Calculated properties

With DFT-PBE, we obtain for tetragonal ordered NaBr₀.₅Cl₀.₅ [No. 123] (remark: doubtful: it includes the strain energy of another functional's geometry) a mixing enthalpy with respect to Fm3̄m NaCl and Fm3̄m NaBr of 11.42 meV/atom.

With hybrid DFT (HSE06), we obtain for cubic ordered NaBr₀.₂₅Cl₀.₇₅ [No. 221] (remark: doubtful: it includes the strain energy of another functional's geometry) a mixing enthalpy with respect to Fm3̄m NaCl and Fm3̄m NaBr of 9.478 meV/atom.